Computed values

detailed balance with unit sticking on rev-vdW-DF2 predicts that AlF2I adsorbed on Al-terminated NiAl(100) (remark: this method missed its lab check on binding energies) has a lg(k_des/s⁻¹) at T = 200 °C of -13.1, a lg(k_des/s⁻¹) at T = 300 °C of -7.8 and a lg(k_des/s⁻¹) at T = 400 °C of -4.2.
DFT-r2SCAN gives an O atom (bonded to 1 Ga and 3 Zn; 2.48 Å from the defect) at an O vacancy (charge 0; the missing O was bonded to 1 Ga and 2 Zn; nearest metals Zn at 1.3 Å, Ga at 1.6 Å, Zn at 2.2 Å, Zn at 3.4 Å and Ga at 3.4 Å) in a-GaZnO (Ga:Zn = 1:2) (remark: such values missed their lab check; a learned potential made the glass) a ¹⁷O quadrupole coupling constant (C_Q) of 2.63 MHz and an EFG tensor asymmetry of 0.52.
optB86b-vdW on r2SCAN geometries predicts that vacancy-mediated Zr diffusion in hafnium monocarbide (HfC) (space group Fm-3m) (substituting for Hf, as a complex with a vacant Hf site) (remark: not checked against measurements; a lower path may be missing; activation energies built on it missed their lab check) has a 3D migration barrier of 4.81 eV and a highest saddle-point energy for solute jumps, relative to the most stable solute–vacancy pair of 4.73 eV.
DFT-r2SCAN gives interstitial C at the Σ5 (310)[001] symmetric tilt grain boundary in bcc Mo (GB coverage of one C atom per 0.31 nm², uniaxial strain along the GB normal at 0 K with no lateral strain, 52-site bicrystal supercell, shortest dimension 5.2 Å, 13 Å between GBs, zero strain at the solute-free bicrystal length, positive in tension) a normal stress σ at a strain of 13.5% of 27.4 GPa.
r2SCAN+rVV10//rev-vdW-DF2 gives the reaction Si2H6* → SiH3SiH2* + H* on Si-terminated TaSi2(10-12) precovered with 7.9 CH3O per nm² (1.53 nm² cell) (remark: the same calculation in rev-vdW-DF2 missed its lab check on clean surfaces' barriers; the surface itself rearranges; the layer rearranges into a lower form than its reference; an adsorbed state may be short-lived; it may split as it lands; the layer has a lower arrangement that the search missed; counts from the reactant's rearranged layer; the top may be too high, as its layer is in a higher form than the reactant's; the search may have missed a lower arrangement of the layer; may include a further rebuilding of the surface; the barrier may be far too high, as the top wasn't joined to the reactant; no saddle, as the path falls straight to the products) a top of the proposed energy profile, referenced to the adsorbed reactant of 0.56 eV.
DFT-r2SCAN gives an In atom (bonded to 6 O; 2.99 Å from the defect) at interstitial H (charge -1; as a hydroxyl; nearest metals Ga at 2.5 Å, In at 2.7 Å, In at 2.8 Å, In at 3.0 Å and In at 3.1 Å) in amorphous In-Ga oxide (In:Ga = 2:1) (remark: not checked against measurements; a learned potential made the glass; it may ionize in a larger cell; metals trap two of the electrons, and in HSE06 such forms are almost never as stable as charge +1; includes a lasting rearrangement of the glass; without the cell's charged background, about 0.2 eV higher per unit of positive charge; with the core hole its sign may differ) an In 1s XPS binding energy shift (initial-state approximation) referenced to the mean of all In sites in the defect-free film of -0.08 eV and a change in the atom's initial-state In 1s binding energy on introducing the defect of 0.01 eV.
DD-RSH-CAM gives an As dopant on a Mg site in ordered Mg0.75Cd0.25Te (space group P-43m) (atomically ordered alloy) a nearest-neighbour distance d_NN of As (neighbour: Te), charge 0 of 2.78 Å, an As displacement from the ideal lattice site, charge state 0 of 0.64 Å, a nearest-neighbour distance d_NN of As (neighbour: Te), charge -1 of 2.80 Å, an As displacement from the ideal lattice site, charge state -1 of 1.09 Å, a nearest-neighbour distance d_NN of As (neighbour: Te), charge -2 of 2.64 Å and an As displacement from the ideal lattice site, charge state -2 of 2.08 Å.
r2SCAN with half a core hole gives an O atom (neighbours Ga at 1.85 Å (which has 4 O), Ga at 1.91 Å (4 O), In at 2.29 Å (5 O); 1.82 Å from the defect) at an O vacancy (charge +2; the missing O was bonded to 1 In, 2 Ga and 1 Zn; nearest metals Ga at 1.9 Å, Ga at 2.2 Å, Zn at 2.3 Å, In at 2.7 Å and Ga at 3.0 Å) in amorphous In-Ga-Zn-O (In:Ga:Zn = 2:3:1) (broadening = 1 eV, energy calibrated to expt. ZnO peak) (remark: such values missed their lab check; a learned potential made the glass) a X-ray absorption peak energy E_p (O K edge, 5th of 5 peaks) of 546.3 eV.
HSE06 on r2SCAN geometries gives an O atom (bonded to 4 Zn; 3.98 Å from the defect) at interstitial H (charge -1; as a hydroxyl; nearest metals Zn at 2.4 Å, Zn at 2.5 Å, Zn at 2.5 Å, Zn at 2.8 Å and Zn at 3.1 Å) in a-GaZnO (Ga:Zn = 1:5) (remark: such values missed their lab check; a learned potential made the glass; it may ionize in a larger cell; metals trap two of the electrons, and in HSE06 such forms are almost never as stable as charge +1) a ¹⁷O quadrupole coupling constant (C_Q) of 1.55 MHz.
ωB97M-V//ωB97X-D3(BJ) predicts that gaseous MoCl5(NiPr2) (name: pentachloro(diisopropylamido)molybdenum) has a Mo 4d contribution to the orbital occupied by the extra electron at the optimized anion geometry of 65 %, a Cl 3p contribution to the orbital occupied by the extra electron at the optimized anion geometry of 29 % and a r_rms of the extra electron's orbital in the relaxed anion of 1.7 Å.
DFT-r2SCAN gives diamond (Fd-3m) with As on 1.56% of the C sites (2.8×10²¹ cm⁻³) (periodic array of neutral dopants, at the undoped r2SCAN lattice, no spin-orbit coupling) (remark: not checked against measurements) a number of conduction-band electrons per donor of 1.
DFT-HSE06 predicts that Be on Ga's site next to interstitial H in β-Ga2O3 (space group C2/m) (charge +1, spin 1/2, on the Ga site with 4 O at a mean 1.84 Å, about C1 symmetry, nucleus: Ga with 4 O at 1.82 to 1.87 Å, 3.36 Å from the atom with the most spin) (remark: the isotropic part lacks core polarization) has an isotropic hf interaction constant a of ⁶⁹Ga of -26.1 MHz and a b(⁶⁹Ga) (axial hf term, A∥ = a + 2b) of 0.45 MHz.
DD-r2SCAN predicts that a complex of a Mg dopant on a Ga site and a Li dopant on a Ga site in gallium(III) nitride (GaN) (lowest-energy configuration for each charge state) (remark: the pair may not be bound; not checked against measurements) has a (−/2−) thermodynamic transition level above the valence band edge of 1.31 eV, a dε(-1/-2)/dP, referenced to the VBM of -4 meV/GPa and a shift per unit pressure of the (-1/-2) trap depth measured from the conduction band edge, E_C − E_T of 42 meV/GPa.
r2SCAN+rVV10 gives the reaction P-O + H2S → P-SH + H-O of one molecule with one P-O bond in B- and P-doped silica glass with B:P:Si = 3:2:14 (simulated as Si28B6P4O75) (for cleavage of one typical 1.57 Å bond between the P under attack (bound to 4 O) and the departing O (bound to 1 P and 1 Si, bond angle 123°)) (remark: this method missed its lab check on reaction energies; the glass is a bond-switching model) a Δ_rG at 25 °C and gas partial pressures of 1 bar each of 1.23 eV, a Δ_rG at 400 °C and gas partial pressures of 1 bar each of 1.85 eV and a Δ_rG at 900 °C and gas partial pressures of 1 bar each of 2.63 eV.
DFT-r2SCAN gives a Nb dopant on a Ga site in CuAu-ordered Ga0.5Al0.5As (space group P-4m2) (atomically ordered alloy) a Bader charge on Nb for defect charge state q = +2 of 1.48 e, a Bader charge on Nb for defect charge state q = +1 of 1.38 e and a Bader charge on Nb for defect charge state q = 0 of 1.23 e.
rev-vdW-DF2 gives an Co_4 cluster adsorbed on the α-cristobalite SiO2(101) surface at a coverage of 4.9 single silanols/nm² (unreacted with the surface) (remark: the same calculation in r2SCAN+rVV10 missed its lab check; may include a change of the surface itself; rests on an intact structure that is metastable against reacting with the surface; the flat form isn't level) an energy of the heaped or upright form relative to the flat-lying form of -0.56 eV.
r2SCAN molecular dynamics predicts that the W PKA in tungsten disulphide (WS2) (2H polytype, bonded to 6 S, 150-atom cell at 0 K, r2SCAN+rVV10 lattice, recoil about 3° off [10-10] and 65° from a bonded neighbour, impact parameter 1.4 Å to the W atom 2.8 Å ahead, single trajectory at 35.7 eV recoil energy) has a kinetic energy of the primary knock-on atom at 1055.81 fs of 0.40 eV.
PBE0-D3(BJ)/SMD//B3LYP-D4 predicts that Ge-Ge bond breaking by HF in aqueous germanium etching (cluster model Ge(OH)2F-GeH3) (associative pathway, 3 additional explicit waters, etchant concentration 1 mol/L) (remark: this method missed its lab check; in ωB97M-V/SMD it lies below a neighboring minimum, so is no barrier from that side) has a relative free energy of TS3 (2 H transfers, 25 °C, isolated reactants = 0) of 157.2 kJ mol⁻¹.
binary-encounter-Bethe (BEB) theory on G0W0 levels//ωB97X-D3(BJ) predicts that gaseous ZnMe(CH2tBu) (name: methyl(neopentyl)zinc) (remark: not checked against measurements) has an electron-impact ionization rate constant (Maxwellian EEDF, T_e = 2 eV) of 4.8e-16 m³/s, an electron-impact ionization rate constant (Maxwellian EEDF, T_e = 3 eV) of 4e-15 m³/s, an electron-impact ionization rate constant (Maxwellian EEDF, T_e = 5 eV) of 2.7e-14 m³/s and an electron-impact ionization rate constant (Maxwellian EEDF, T_e = 10 eV) of 1.4e-13 m³/s.
r2SCAN-D4/SMD//B3LYP-D4 with 12 explicit outer waters predicts that the conversion of [Ge(OH)5]⁻ by C7H6O3 into [Ge(C7H4O3)(OH)3]⁻ plus 2 H2O in aqueous solution (ligand, in any protonation state: salicylate) (remark: not checked against measurements, and ωB97M-V/SMD's mean absolute error on binding constants is 2.5 log units) has a common logarithm of the reaction equilibrium constant at 25 °C of 6.8.
DFT-r2SCAN predicts that InN in the P63mc structure containing 4.5×10²⁰ carbon impurities per cubic centimeter on 1.39% of the indium lattice positions (periodic array of neutral dopants, undoped r2SCAN lattice, site symmetry m, no SOC) (remark: not checked against measurements) has a ΔE_VBM (doped minus undoped, host cores aligned) of -0.032 eV, a valence-band-edge spectral weight after doping of 83 % and a C character of the VBM of 0.0 %.
G0W0@ωB97X-D3(BJ)//ωB97X-D3(BJ) gives gaseous BMe2(NCO) (name: (isocyanato)dimethylborane) a binding energy of occupied level 7 counted down from the HOMO, degenerate levels counted once of 14.7 eV, a binding energy of occupied level 8 counted down from the HOMO, degenerate levels counted once of 15.2 eV, a binding energy of occupied level 9 counted down from the HOMO, degenerate levels counted once of 16.1 eV, a binding energy of occupied level 10 counted down from the HOMO, degenerate levels counted once of 17.4 eV and a binding energy of occupied level 11 counted down from the HOMO, degenerate levels counted once of 19.9 eV.
rev-vdW-DF2 predicts that SiHCl3 adsorbed on (111)-oriented, Ni/Si-terminated NiSi after predeposition of 7.8 Ni atoms per nm² (lateral cell area: 1.16 nm²) (remark: this method missed its lab check on clean surfaces; an adsorbed state may be short-lived; it may split as it lands) has an adsorption energy E_ads (negative = bound) of -1.60 eV.
LDA on r2SCAN+rVV10 geometries gives a short-circuited thin-film capacitor of (001)-oriented P4mm KNbO3 contacted by the NbO2 planes of two SrNbO3(001) electrodes (17 cation planes thick, ending in KO, cubic perovskite SrNbO3 strained to fit the film, started as one domain, polarity named as it started) (remark: the same calculation in HSE06 missed its lab check; the film split into two opposed domains, so its polarization and field are only means; sensitive to the k-mesh; carriers spilled into the film in r2SCAN+rVV10, so barriers and fields reflect a pinned band edge, not the interface; rough, as the potential in the film isn't linear) an electron Schottky barrier height with polarization pointing away from the interface of -0.49 eV, an electron injection barrier at the electrode to which the polarization points of -0.49 eV, a hole barrier height for polarization directed away from the interface of 1.98 eV and a hole barrier height for polarization directed toward the interface of 1.97 eV.
rev-vdW-DF2 predicts that solid Al2(C11H21N3Si2)2(Me)2 (C11H21N3Si2 has SMILES C[Si](C)(C)N=c1cccc([N-][Si](C)(C)C)[n-]1) (molecular crystal, space group P21/c, Z = 4 in the primitive cell) has a ρ_calc of 1.136 g/cm³ and a unit-cell length along the unique axis of 12.535 Å.
DFT-r2SCAN predicts that a complex of a Si dopant on a Hf site and a F dopant on an O site in ordered Hf0.5Zr0.5O2 (space group Pc) (polar orthorhombic phase, Hf and Zr in alternate (001) planes, charge +1, at a 3-fold site of O, C1 symmetry, local vibrational mode: the 2nd highest of 3, mainly a stretch of O-Si) (remark: its lab check passed, but had no case like this) has a harmonic vibrational wavenumber of 928 1/cm, a harmonic wavenumber for ²⁸Si → ³⁰Si isotopic substitution at the Si atom of the defect of 916 1/cm and a harmonic frequency ω with an O atom 1.63 Å away from the defect's Si labeled as ¹⁸O instead of ¹⁶O of 906 1/cm.
G0W0@ωB97X-D3(BJ)//ωB97X-D3(BJ) predicts that gaseous TeOF4 (name: tetrafluorooxotellurium) (remark: not checked against measurements) has a binding energy of occupied level 14 counted down from the HOMO, degenerate levels counted once of 39.7 eV.
r2SCAN+rVV10//rev-vdW-DF2 predicts that the reaction N2H4* → NH2NH* + H* on Ru(0001) precovered with 1.3 hfac per nm² (1.59 nm² cell, hfac: hexafluoroacetylacetonate) (remark: the same calculation in rev-vdW-DF2 missed its lab check on clean surfaces' barriers; the clean surface's cell may differ in width) has a transition-state destabilization relative to the clean surface, both energies referenced to the gas (positive = less stable) of -0.39 eV.
DFT-r2SCAN predicts that Zr migration by the vacancy mechanism in RhAl (space group Pm-3m) (on Rh's site, paired with a vacancy of Rh) (remark: this method missed its lab check; may not be converged with the cell's size; an upper bound) has an extrinsic diffusion activation energy (fixed vacancy concentration) of 3.52 eV.
DFT-r2SCAN predicts that Zn substituting for Cu at the (211) twin boundary in θ-CuAl2 (one solute atom per 0.74 nm²) (remark: not checked against measurements) has a minimum segregation energy over all sites, relative to a substitutional site in bulk CuAl2 (negative if bound) of -0.19 eV.
DFT-HSE06 predicts that the Pd interstitial in GeAsSe (space group Pnna) has a nearest-neighbour distance d_NN of Pd (neighbour: As), charge +2 of 2.39 Å, a nearest-neighbour distance d_NN of Pd (neighbour: As), charge +1 of 2.40 Å and a nearest-neighbour distance d_NN of Pd (neighbour: As), charge 0 of 2.40 Å.
DFT-r2SCAN gives W_Ga-doped α-Ga2O3 (R-3c) at 6.25% Ga-site occupancy (2.6×10^21 cm^-3) (periodically repeated neutral dopants, lattice constants fixed at the undoped r2SCAN values, no SOC) (remark: not checked against measurements) a relative conduction band velocity at E_F assuming one electron per dopant (doped over undoped, with the dopant-array band-folding correction) of 0.97, a spectral weight of the unfolded conduction band at the level corresponding to one electron per dopant of 92 %, a relative W weight in conduction-band states at the one-electron-per-dopant filling level of 3.4 % and a projected weight of the undoped conduction band on the atom to be replaced, at the level one electron per dopant would reach of 3.2 %.